Computed values

We ran DFT (r2SCAN) on a Ga atom (with a share of the trapped electrons; neighbours O at 1.85, 1.91 and 1.95 Å; nearest metal Ga at 2.37 Å; 1.92 Å from the defect) at an O vacancy (charge 0; the missing O was bonded to 3 Ga; nearest metals Ga at 1.7 Å, Ga at 1.9 Å, Ga at 2.4 Å, Ga at 2.8 Å and Zn at 3.3 Å) in amorphous InGaZnO$_4$ cooled from the melt at 3 K/ps (remark: not checked against measurements; a learned potential made the glass; with the core hole its sign may differ) and found that its initial-state Ga 1s core-level binding energy shift relative to the Ga average in the defect-free film is 0.21 eV and its initial-state Ga 1s core-level shift (CLS) from the same atom's binding energy in the pristine structure is -0.11 eV.

We ran DFT (r2SCAN) on a Ga atom (bonded to 4 O and 1 H; to 4 O without the defect; 1.96 Å from the defect) at interstitial H (charge -1; as H on metal; nearest metals Ga at 1.6 Å, Ga at 2.0 Å, Ga at 2.7 Å, Ga at 2.8 Å and Ga at 3.2 Å) in Ga$_2$O$_3$ in the amorphous state (remark: not checked against measurements; a learned potential made the glass; usually not the lowest form at this charge; without the cell's charged background, about 0.2 eV higher per unit of positive charge; with the core hole its sign may differ) and found that its initial-state Ga 1s core-level binding energy shift relative to the Ga average in the defect-free film is 0.06 eV and its initial-state Ga 1s core-level shift (CLS) from the same atom's binding energy in the pristine structure is 0.33 eV.

When a Ga atom (bonded to 5 O; to 4 O without the defect; 3.42 Å from the defect) at an O vacancy (charge 0; the missing O was bonded to 2 In, 1 Ga and 1 Zn; nearest metals In at 1.5 Å, In at 1.7 Å, Ga at 2.3 Å, Zn at 2.9 Å and Ga at 3.4 Å) in a-In–Ga–Zn–O with cation ratio In:Ga:Zn = 3:1:2 is calculated with DFT (r2SCAN) (remark: not checked against measurements; a learned potential made the glass; includes a lasting rearrangement of the glass; with the core hole its sign may differ), the initial-state Ga 1s core-level binding energy shift relative to the Ga average in the defect-free film is 0.06 eV and the initial-state Ga 1s core-level shift (CLS) from the same atom's binding energy in the pristine structure is -0.30 eV.

We ran DFT (r2SCAN) on a Ga atom (bonded to 5 O; 2.49 Å from the defect) at interstitial H (charge -1; as H on metal; nearest metals Ga at 1.7 Å, Zn at 1.7 Å, Ga at 2.5 Å, Zn at 2.7 Å and Ga at 3.0 Å) in a-In–Ga–Zn–O with cation ratio In:Ga:Zn = 1:2:1 (remark: not checked against measurements; a learned potential made the glass; usually not the lowest form at this charge; includes a lasting rearrangement of the glass; without the cell's charged background, about 0.2 eV higher per unit of positive charge; with the core hole its sign may differ) and found that its initial-state Ga 1s core-level binding energy shift relative to the Ga average in the defect-free film is 0.04 eV and its initial-state Ga 1s core-level shift (CLS) from the same atom's binding energy in the pristine structure is 0.25 eV.

We ran DFT (r2SCAN) on a Ga atom (with a share of the trapped electrons; neighbours O at 1.87, 1.90 and 1.91 Å; nearest metal Zn at 2.51 Å; 3.59 Å from the defect) at an O vacancy holding one H (charge -1; as H on metal; the missing O was bonded to 2 In, 1 Ga and 1 Zn; nearest metals In at 2.0 Å, In at 2.2 Å, Ga at 2.2 Å, Zn at 2.3 Å and Ga at 3.5 Å) in a-In–Ga–Zn–O with cation ratio In:Ga:Zn = 1:3:2 (remark: not checked against measurements; a learned potential made the glass; metals trap two of the electrons, and in HSE06 such forms are almost never as stable as charge +1; without the cell's charged background, about 0.2 eV higher per unit of positive charge; with the core hole its sign may differ) and found that its initial-state Ga 1s core-level binding energy shift relative to the Ga average in the defect-free film is 0.62 eV and its initial-state Ga 1s core-level shift (CLS) from the same atom's binding energy in the pristine structure is 0.44 eV.